Formula; System; Theory; Remark; Base-10 logarithm of the reverse rate constant (s⁻¹) including zero-point energy at 125 °C; Base-10 logarithm of the reverse rate constant (s⁻¹) including zero-point energy at 400 °C
near-interfacial dangling bond on a C atom that replaces a top-layer Si and bonds to three other C atoms in SiO2-covered polar-face 4H-SiC (model 4); 0.9 Å into the 4H-SiC from interface 1, the Si face, (0001), of 4H-SiC against SiO2, total charge 0, reaction: C-H + H2O → C-OH + H2; r2SCAN+rVV10 + transition-state theory with a kT/h prefactor; "one path at one site in one model; the products have a lower arrangement; not checked against measurements"; -8.3; 0.6
Si_2O≡Si dangling bond near the Si(001)/HfSiO4 interface; 0.6 Å into the Si from interface 2, the lower (001) face of Si against HfSiO4, total charge 0, reaction: Si• + H2O → Si-OH + H; LC-ωPBE + transition-state theory with a kT/h prefactor; "one path at one site in one model; the bonds that change differ from those named; the released atom ends up bonded, not free; the products have a lower arrangement; not checked against measurements"; 2.5; 7.0
Ga dangling bond with two As and one O back-bond near the Al2O3/Ga-terminated GaAs(001) interface; 0.5 Å into the GaAs from interface 2, the lower cation-terminated (001) face of GaAs against Al2O3, total charge 0, reaction: Ga• + NH3 → Ga-NH2 + H; r2SCAN + transition-state theory with a kT/h prefactor; "one path at one site in one model; the released atom ends up bonded, not free; not checked against measurements"; 8.5; 10.5
regular Ga-O bond near the a-Al2O3/a-InGaZn4O7 interface; 0.3 Å into the amorphous InGaZn4O7 from interface 1, total charge 0, reaction: Ga-O + H2 → Ga-H + H-O; HISS + transition-state theory with a kT/h prefactor; "one path at one site in one model; an end point may not be fully relaxed; the products have a lower arrangement; not checked against measurements"; 9.5; 11.1
SiO2 on (110)-oriented Si; Si dangling bond (backed by three Si, a centre of the Pb family) near the interface, 0.7 Å into the Si from interface 2, total charge 0, reaction: Si• + HF → Si-F + H; r2SCAN+rVV10 + transition-state theory with a kT/h prefactor; "one path at one site in one model; the released atom ends up bonded, not free; an end point may not be fully relaxed; more than one step, with one saddle converged; not checked against measurements"; 1.2; 6.2
unsaturated bond on a C atom bonded to three Si atoms, close to the interface of Al2O3 on 4H-SiC(0001); 1.0 Å into the 4H-SiC from interface 2, the C face, (000-1), of 4H-SiC against Al2O3, total charge 0, reaction: among the atoms of C• + H2, a step that breaks C-H and Al-H and forms C-H, Al-H and Al-H; r2SCAN+rVV10 + transition-state theory with a kT/h prefactor; "one path at one site in one model; a more direct path may be much lower; an end point may not be fully relaxed; more than one step, with one saddle converged; the same calculation in HSE06 missed its lab check"; 3.5; 7.6
near-interface Si dangling bond backed by three O, SiO2 on Si0.75Ge0.25(001) strained to Si; 3.6 Å into the amorphous SiO2 from interface 2, total charge 0, reaction: Si• + H2 → Si-H + H; HISS + transition-state theory with a kT/h prefactor; "one path at one site in one model; the products have a lower arrangement; the same calculation in HSE06 missed its lab check"; 10.5; 11.7
O vacancy near the amorphous HfO2/amorphous InGaZnO4 interface; 6.7 Å into the amorphous InGaZnO4 from interface 2, total charge 0, reaction: the O vacancy + H2 → 2 H on its cations; r2SCAN+rVV10 + transition-state theory with a kT/h prefactor; "one path at one site in one model; may include a change elsewhere in the stack; the products have a lower arrangement; not checked against measurements"; -0.1; 5.5